## AuNiRbF6 (I-4, tetragonal)
r2SCAN+U results
maximum local magnetic moment: 1.66 μB
magnetisation μ0M: 0.00 T
energy by which FM order is favored over the best competing order: -10.3 meV per magnetic atom

## Ni4TeSe3 (Pmm2)
r2SCAN results
crystal density: 7.35 g cm⁻³
atomization energy per atom: 3.83 eV/atom
N(EF): 0.154 per eV per atom